| Formula | Theory | Remark | per-path rate constant for hopping in the lowest-barrier direction at 25 °C [s⁻¹] | per-path rate constant for hopping in the lowest-barrier direction at 100 °C [s⁻¹] | per-path rate constant for hopping in the lowest-barrier direction at 250 °C [s⁻¹] | per-path rate constant for hopping in the lowest-barrier direction at 400 °C [s⁻¹] |
|---|---|---|---|---|---|---|
| single S atom adsorbed on clean WC(0001) with W as the outermost layer | transition-state theory on rev-vdW-DF2 with r2SCAN+rVV10's prefactor | the same calculation in r2SCAN+rVV10 missed its lab check on barriers | 0.086 | 53 | 82000 | 4.8e+06 |